First-principles data

Q: What does PBEsol on r2SCAN geometries give for the recoil ejection of H from the surface of rearranged form of α-cristobalite SiO2(101) with NH2 (kick along the outward normal to the H atom, which has 1 H-N bond to the surface and is outermost, 1.63 nm² cell at 0 K) (remark: not checked against measurements)?
A: The energy to remove a neutral H atom to infinity without relaxation is 5.43 eV.

Task: estimate the RPBE on r2SCAN geometries result for the recoil ejection of Se from the surface of one-layer-thick 2D MoSe₂ (PKA: outermost Se with 3 Se–Mo bonds to the surface, direction: outward normal, cell: 1.51 nm², temperature: 0 K) (remark: not checked against measurements).
Answer: energy to remove a neutral Se atom to infinity without relaxation 4.89 eV

Task: estimate the r2SCAN meta-GGA result for the recoil ejection of NH4 from the surface of rearranged form of amorphous Si3N4 with NH2 and NH, then modified (added HCl: 5.2 per nm²) (kick along the outward normal to the group NH4 as a whole, which has no covalent bonds to the surface and whose N lies 1.01 Å below the highest atom, 1.16 nm² cell at 0 K) (remark: not checked against measurements; it's an ion on the surface but leaves neutral, so this includes moving an electron; a learned potential made the glass).
Answer: energy cost of removing a neutral NH₄ group with both fragment and surface held rigid 5.45 eV

Q: What does r2SCAN+rVV10 on r2SCAN geometries give for the recoil ejection of SiF from the surface of Cl-terminated Si(100)-(2×1) (initially one Cl per dimer atom) with 6.8 Cl atoms per nm² replaced by F (whole SiF group kicked along the outward surface normal, 3 Si–Si bonds to the surface, group's Si atom 1.51 Å below the topmost atom, 1.18 nm² cell, 0 K) (remark: the same calculation in r2SCAN missed its lab check on differences between elements' cohesive energies)?
A: The energy cost of removing a neutral SiF group with both fragment and surface held rigid is 6.41 eV.